DFT results

- bare Cu(111) versus amorphous SiO2 with 4.1 OH per nm², initial uptake of tetraisopropoxohafnium with no inhibitor, precursor at 10 Pa: transition-state theory on optB88-vdW//r²SCAN+rVV10 (no better than guessing on published processes) (remark: r2SCAN+rVV10 missed its lab check on sticking probabilities; first steps on ideal surfaces, not a film's selectivity; one patch of a glass that a learned potential made; the limits are for a further step that takes 1 s or no time; the slab has a lower form; this approach missed its lab check on selectivity; uptake on Cu(111) may be too high) minimum log10 ratio of the uptake rate on Cu(111) to that on SiO2 at 250 °C -1.0, minimum log10 ratio of the uptake rate on Cu(111) to that on SiO2 at 350 °C -2.1, upper bound on log10 of the uptake-rate ratio, Cu(111) to SiO2, at 250 °C 0.0, upper bound on log10 of the uptake-rate ratio, Cu(111) to SiO2, at 350 °C -0.1
- Σ13 (320)[001] symmetric tilt grain boundary in rock-salt TaC: r²SCAN (remark: not checked against measurements) grain boundary energy 2.138 J/m2, grain boundary excess volume per unit area 0.52 Å
- amorphous oxide with a metal composition of In:Ga:Zn = 3:1:2, O atom (bonded to 3 In and 1 Ga; 3.36 Å from the defect) at interstitial H (charge -1; as a hydroxyl; nearest metals Zn at 2.5 Å, Ga at 2.6 Å, Zn at 2.6 Å, Zn at 2.6 Å and In at 2.7 Å): r²SCAN (remark: such values missed their lab check; a learned potential made the glass; it may ionize in a larger cell; metals trap two of the electrons, and in HSE06 such forms are almost never as stable as charge +1; includes a lasting rearrangement of the glass) C_Q(¹⁷O) 2.80 MHz, ηQ 0.75
- bare Cu(111) slab, reaction HfCp(NMe2)3 → C11H22HfN3* + H* (by C-H scission; HfCp(NMe2)3 = (cyclopentadienyl)tris(dimethylamido)hafnium) at a full inhibitor layer of butylphosphonic acid (bound by BuPO3H2 → PC4H10O3* + ½ H2; 5.4 per nm²), less one molecule per cell,, 1.48 nm² cell, gas at 10 Pa: transition-state theory on r²SCAN+rVV10 (remark: not checked against measurements; a surface atom is drawn up, over an unknown barrier; from a constrained structure, not a true saddle; the final products' energy is unknown; the inhibitors move aside, over an unknown barrier; the reference layer relaxed to a lower form; with estimated vibrations) common logarithm of the net per-site reaction rate in s⁻¹ at 150 °C, competition from other reactions ignored -31.5, common logarithm of the net per-site reaction rate in s⁻¹ at 250 °C, competition from other reactions ignored -26.0, common logarithm of the net per-site reaction rate in s⁻¹ at 350 °C, competition from other reactions ignored -22.2
- monoclinic ZrO2, space group P21/c, clamped to the polar phase's (111) plane at 0% biaxial strain, in its own lowest orientation: HSE06 on r²SCAN+rVV10 geometries (remark: not checked against measurements; the monoclinic phase is strongly distorted) calculated band gap 5.91 eV
- clean NiAl(110) surface, surface Al atom (bonded to 6 Ni and 2 Al, and to N of the adsorbate; 0.3 Å above the adsorbate-free surface's top heavy atom) beside intact adsorbed HNEt2, coverage 1.08 per nm²: PBEsol ΔSCF on r²SCAN+rVV10 geometries (remark: its lab check passed, but had no case like this; its calibration, in a metal, may not carry over) Al 2p3/2 binding energy (referenced to the Fermi level, calibrated to one measured line) 72.76 eV
- the gas-phase ion-pair formation e⁻ + Rh(hfac)(cod) → Rh(cod)⁺ + hfac⁻ + e⁻, cod: 1,5-cyclooctadiene, hfac: hexafluoroacetylacetonato: PBE0-D3(BJ)//ωB97X-D3(BJ) (remark: not checked against measurements) reaction threshold energy from thermochemistry at 0 K 6.58 eV
- gaseous PbCl2, name: lead dichloride: ωB97X-D3(BJ) distance between the central Pb atom and a coordinating Cl atom 2.438 Å, Cl–Pb–Cl angle 98 degrees
- tetragonal Nb4CuSi (P4/mcc), r2SCAN structure: r²SCAN + SOC + Boltzmann transport with a constant mean free path (remark: the same calculation in r2SCAN missed its lab check; the mean Hall coefficient's sign depends on the scattering that is assumed; so anisotropic that a polycrystal's value can lie far from the mean) ordinary RH at 295 K (H ∥ a, low-field limit, negative if electron-like) -1.34 ×10⁻¹⁰ m³/C, normal Hall coefficient at 295 K in a weak magnetic field parallel to c (negative for n-type conduction) 2.91 ×10⁻¹⁰ m³/C, low-field ordinary Hall constant at 295 K, averaged over field directions (positive if hole-like) 0.079 ×10⁻¹⁰ m³/C
- diffusion of the Mo self-interstitial along the coincidence interface of tetragonal MoSi2(110) with two sheets of graphene, matched at 4:13 surface cells, rotated by 13.9°, graphene strained by 2.1% and 1.8%: rev-vdW-DF2 (remark: the same calculation in r2SCAN missed its lab check; an idealized interface) defect segregation energy, E_seg, from the MoSi2 bulk to the boundary (negative for attraction) -6.58 eV
- hexagonal GaN (P63mc) with Sn substituting for 2.78% of the Ga atoms (1.2×10²¹ cm⁻³), periodic array of neutral dopants, at the undoped r2SCAN lattice, no spin-orbit coupling: LAK on r²SCAN geometries (remark: not checked against measurements) host-core-aligned shift of the valence band maximum (VBM) with doping -0.044 eV, Bloch spectral weight of the VB edge 98 %, Sn character of the VBM 0.3 %, ΔE_CBM (doped minus undoped, host cores aligned) -0.172 eV, spectral weight retained by the conduction band edge 97 %, projection of the CBM state onto Sn 3.9 %
- CH3CH2CH2 adsorbed on the Si-terminated NiSi2(111) surface: RPBE//rev-vdW-DF2 (remark: the same calculation in rev-vdW-DF2 missed its lab check) ΔE_form (ref. CH4(g) and H2(g)) 1.77 eV